First-principles data

formula & symmetry & system & theory & remark & result \\
\hline
hexagonal tungsten monocarbide (WC) & P-6m2 & molybdenum atoms randomly occupying tungsten lattice sites, 2.9 per 100 lattice sites, or 6% of the W sites & DFT-PBEsol & - & rms displacement u_rms of atoms from their lattice sites 0.00 angstrom; peak principal strain w.r.t. the perfect crystal of equal volume, any cell, error up to 2 percentage points 0.1 % \\
cubic molybdenum (Mo) & Im-3m & chlorine atoms randomly occupying molybdenum lattice sites, 12.0 per 100 lattice sites & DFT-PBEsol & many defects may have changed form on relaxing & rms displacement u_rms of atoms from their lattice sites 0.24 angstrom; peak principal strain w.r.t. the perfect crystal of equal volume, any cell, error up to 2 percentage points 0.5 % \\
cubic zirconium(III) nitride (ZrN) & Fm-3m & molybdenum atoms randomly occupying zirconium lattice sites, 12.0 per 100 lattice sites, or 24% of the Zr sites & DFT-PBEsol & - & rms displacement u_rms of atoms from their lattice sites 0.10 angstrom; peak principal strain w.r.t. the perfect crystal of equal volume, any cell, error up to 2 percentage points 0.4 % \\
cubic cobalt disilicide (CoSi2) & Fm-3m & C atoms randomly occupying interstitial sites, 2.9 per 100 lattice sites, begun near sites of Co, with those atoms pushed between the sites instead & DFT-PBEsol & - & rms displacement u_rms of atoms from their lattice sites 0.47 angstrom; peak principal strain w.r.t. the perfect crystal of equal volume, any cell, error up to 2 percentage points 0.8 %; average number of Si neighbors per interstitial atom 4.5; average number of Co neighbors per interstitial atom 0.1 \\
cubic rhodium aluminide (RhAl) & Pm-3m & fluorine atoms randomly occupying rhodium lattice sites, 11.8 per 100 lattice sites, or 24% of the Rh sites & DFT-PBEsol & the lattice partly rebuilt itself on relaxing & rms displacement u_rms of atoms from their lattice sites 0.47 angstrom; peak principal strain w.r.t. the perfect crystal of equal volume, any cell, error up to 2 percentage points 0.7 % \\
cubic titanium(III) nitride (TiN) & Fm-3m & sulfur atoms randomly occupying nitrogen lattice sites, 12.0 per 100 lattice sites, or 24% of the N sites & DFT-PBEsol & - & rms displacement u_rms of atoms from their lattice sites 0.22 angstrom; peak principal strain w.r.t. the perfect crystal of equal volume, any cell, error up to 2 percentage points 0.8 % \\
tetragonal copper dialuminide (CuAl2) & I4/mcm & tin atoms randomly occupying aluminum lattice sites, 11.9 per 100 lattice sites, or 18% of the Al sites & DFT-PBEsol & - & rms displacement u_rms of atoms from their lattice sites 0.10 angstrom; peak principal strain w.r.t. the perfect crystal of equal volume, any cell, error up to 2 percentage points 1.3 % \\
hexagonal pentatitanium trisilicide (Ti5Si3) & P63/mcm & random distribution of titanium vacancies, 6.2 per 100 lattice sites, or 10% of the Ti sites, begun with parallel moments & DFT-PBEsol & relaxed without spin & rms displacement u_rms of atoms from their lattice sites 0.09 angstrom; peak principal strain w.r.t. the perfect crystal of equal volume, any cell, error up to 2 percentage points 0.8 % \\